Compound & Symmetry & Functional & Result \\
\hline
tetragonal Ba$_{2}$O$_{6}$PbZr & #123 & GLLB-SC & hole effective mass (harmonic mean over directions) 0.618 m₀ \\
tetragonal ordered Zn$_{0.5}$Cd$_{0.5}$Te & #115 & GGA-PBEsol & volume per atom 31.8 Å³ per atom \\